Calculated properties

Zn diffusion along the (11-21)[1-100] symmetric tilt grain boundary in hcp Ru | DFT-PBEsol (remark: the same calculation in r2SCAN missed its lab check) | energy of the substitutional Zn above the most stable state of Zn there: 0.00 eV | energy of the pair of substitutional Zn and a vacancy on Ru sites above the most stable state of Zn there: 1.95 eV
fluorite CoSi$_{2}$ Σ9 (221)[1-10] symmetric tilt grain boundary with Mn replacing Co, solute coverage 0.79 atoms/nm² | r2SCAN + Landauer transport (remark: this method missed its lab check on pure metals' clean boundaries; a lower, rearranged form isn't counted; what a magnetic solute adds depends strongly on the functional; the functionals differ on the solute's moment; may not be converged) | specific resistance of one spin channel alone (spin up): 3.97 fΩ m² | specific resistance of one spin channel alone (spin down): 3.41 fΩ m²
β-Ga2O3 (C2/m), Hg on Ga's site, charge -1, on the Ga site with 6 O at 1.94 to 2.07 Å | DFT-r2SCAN | Bader charge of Ga (one atom 3.3 Å from the defect's centre, the lower in value of 2 sorts there): 1.90 e | Bader charge of Ga (mean over 2 atoms 3.3 Å from the defect's centre, the higher in value of 2 sorts there): 2.00 e | Bader charge of Ga (one atom 3.4 Å from the defect's centre): 1.91 e
bare Si(100) p(2x2) slab with tilted dimers, one impact of a neutral 25 eV Kr atom, impacting along the normal, in-plane distances 1.79 Å from the uppermost Si and 0.84 Å from an Si 1.4 Å below the top, at 0 K | DFT-r2SCAN (remark: not checked against measurements; not converged with the k-mesh; one trajectory, not a mean) | lasting energy change (of the relaxed slab and whatever left it, at rest, over the untouched slab and the free projectile): 2.16 eV
hydroxylated wurtzite ZnO(0001), with 5.6 bridging OH per nm², etch step *Zn + *OH + HF(g) + H2O(g) → *Zn-F + H2O(g) + H2O(g) (HF turning OH into H2O, with H2O as the proton's relay), 1.08 nm² cell | r2SCAN+rVV10 (remark: other bonds change too; the polar slab has an unscreened field; the saddle covers only a later part of the step) | zero-point correction to the activation barrier (from the start of the path): -0.05 eV | zero-point correction to the transition-state energy (relative to the separated reactants): 0.27 eV
Ir (Fm-3m), Mn-N pair (Mn on Ir's site and interstitial N), 108-site supercell, 3.22 Å apart, sharing 2 host neighbours, N beside 4 Ir | DFT-r2SCAN | magnetic moment of Mn: 3.60 μB | magnetic moment of N: 0.00 μB
[Ce(C$_{6}$H$_{4}$NO$_{2}$)(H$_{2}$O)$_{7}$]²⁺(aq), capped square antiprismatic, doublet, ligand bound by 1 carboxyl O and 1 ring N; ligand, in any protonation state: picolinate | ωB97M-V/SMD//B3LYP-D4 with no outer waters | Wiberg bond order from Ce to the ligand's carboxyl O: 0.42 | Wiberg bond order from Ce to the ligand's ring N: 0.30 | lowest Wiberg bond order from Ce to water: 0.27 | highest Wiberg bond order from Ce to water: 0.29
non-crystalline In-Ga oxide of metal composition In:Ga = 1:5, O atom (bonded to 2 In and 2 Ga; 3.05 Å from the defect) at an O vacancy holding one H (charge +1; as H on metal; the missing O was bonded to 1 In and 2 Ga; nearest metals Ga at 1.7 Å, In at 2.1 Å, Ga at 2.3 Å, Ga at 3.2 Å and Ga at 3.4 Å) | DFT-r2SCAN (remark: not checked against measurements; a learned potential made the glass; without the cell's charged background, about 0.2 eV higher per unit of positive charge; with the core hole its sign may differ) | initial-state O 1s binding-energy shift (relative to its element's mean in the defect-free film): -0.13 eV | initial-state O 1s binding-energy shift (relative to the same atom without the defect): 0.15 eV
SiO$_{2}$(101) (α-cristobalite, 4.9 single silanols/nm²), band of the O-H stretch of hydrogen-bonded OH bonded to Si (one mode per cell) at the reacting site before the step O-HfCl3* + iPrOH → O-HfCl2(OiPr)* + HCl (earlier: HfCl4 binds at O-H and loses Cl as HCl), 1.6 nm² surface cell | DFT-PBEsol (remark: not checked against measurements) | infrared intensity (per cell, field normal to the surface): 140 km/mol
non-crystalline Ga-Zn oxide of metal composition Ga:Zn = 5:1, O atom (bonded to 2 Ga and 1 Zn; 2.38 Å from the defect) at an O vacancy holding two H (charge +2; as one H on metal and a hydroxyl; the missing O was bonded to 3 Ga; nearest metals Ga at 1.8 Å, Ga at 2.0 Å, Ga at 2.2 Å, Ga at 3.1 Å and Zn at 3.6 Å) | DFT-r2SCAN (remark: such values missed their lab check; a learned potential made the glass) | quadrupole coupling C_Q of ¹⁷O: 5.34 MHz | field-gradient asymmetry η: 0.56
amorphous In-Ga-Zn oxide (In:Ga:Zn = 1:3:6), O atom (bonded to 4 Zn; 3.69 Å from the defect) at an O vacancy (charge +2; the missing O was bonded to 1 Ga and 2 Zn; nearest metals Zn at 1.8 Å, Ga at 2.4 Å, Zn at 2.5 Å, Zn at 2.7 Å and Ga at 2.8 Å) | DFT-r2SCAN (remark: such values missed their lab check; a learned potential made the glass; includes a lasting rearrangement of the glass) | quadrupole coupling C_Q of ¹⁷O: 2.19 MHz | field-gradient asymmetry η: 0.53
reaction of Si(OH)$_{3}$-OH with H$_{3}$PO$_{4}$ in water that breaks the Si-O bond, 1 extra explicit H2O, 1 M etchant, associative mechanism | ωB97M-V/SMD//B3LYP-D4 (remark: this method missed its lab check; in ωB97M-V/SMD it lies below a neighboring minimum, so is no barrier from that side) | Gibbs energy of the first transition state relative to the separated reactants (Si-O forms and H transfer, 25 °C): 48.9 kJ/mol